According to r²SCAN, NbPt in Pnma has an E_form of -0.5 eV per atom.
At the r²SCAN level, intermetallic Pd8Au in I4/mmm shows a largest atomic magnetic moment of 0.33 Bohr magnetons, a saturation magnetisation μ_0M_s of 0.21 T, an absolute spin polarisation at the Fermi level of 53 % and a lowest energy among non-FM spin configurations, referenced to FM of 4 meV per magnetic atom.
According to r²SCAN+U, FeIrO4 in P21/c has a largest atomic magnetic moment of 3.91 Bohr magnetons, a saturation magnetisation μ_0M_s of 0.00 T, an absolute spin polarisation at the Fermi level of 0.0 % and a lowest energy among non-FM spin configurations, referenced to FM of -73.8 meV per magnetic atom.
According to r²SCAN, marcasite-type FeP2 in Pnnm has a bulk elastic modulus of 188 GPa.
At the r²SCAN level, intermetallic TaCo8 in I4/mmm shows an E_form of 0.0 eV per atom.
According to r²SCAN, zirconium rhodium boride (ZrRhB) in P6_3/mmc has a mean atomic volume of 15 Å^3/atom.
At the r²SCAN+U level, CrSO4 in C2/c shows a mean atomic volume of 12 Å^3/atom.
According to the RPA on formation and cohesion (on PBEsol's orbitals), intermetallic RhBe5 in F-43m has a RPA atomization energy per atom of 3.94 eV per atom and a random-phase-approximation (RPA) formation energy of -0.38 eV per atom.
According to r²SCAN+rVV10, CsFeCu3As2 in P21/m has a mean atomic volume of 19 Å^3/atom.
According to r²SCAN, MnPt in P4/mmm has a largest atomic magnetic moment of 4.04 Bohr magnetons, a saturation magnetisation μ_0M_s of 0.00 T, an absolute spin polarisation at the Fermi level of 0.0 % and a lowest energy among non-FM spin configurations, referenced to FM of -186 meV per magnetic atom. When it is measured, the ordered moment is 4.3 μB (tetragonal, for Mn, 290 K).
At the r²SCAN level, ScIrGe in Pnma shows a bulk elastic modulus of 166 GPa.
According to r²SCAN, ordered Hg0.75Cd0.25Sb in Pc has a mean atomic volume of 30 Å^3/atom.